DFT results

According to RPBE on r2SCAN geometries, vacancy-mediated migration of cobalt in orthorhombic TiSi (titanium monosilicide) in No. 62 (replacing silicon, paired with a silicon vacancy, axes b < c < a, rich limits from the pure elements or spontaneous vacancy formation, competing compounds not considered) (remark: the same calculation in r2SCAN missed its lab check; diffusion in real samples may be far faster) has a Q with thermal equilibrium vacancies (Ti-rich limit) of 3.45 eV and a Q with thermal equilibrium vacancies (Si-rich limit) of 4.92 eV. At the PBEsol on r2SCAN+rVV10 geometries level, a short-circuited TaN(001)/Hf0.5Zr0.5O2(001)/TaN(001) heterostructure with Hf0.5Zr0.5O2 in the polar orthorhombic phase (Pca2_1) (cation-ordered monodomain film of 8 cation layers, rocksalt TaN electrodes strained to the film lattice, sharp interfaces, P relative to cubic fluorite) (remark: the same calculation in HSE06 missed its lab check; the electrode is strained by up to 6.9%) shows an electron Schottky barrier height with polarization pointing toward the interface of 0.83 eV.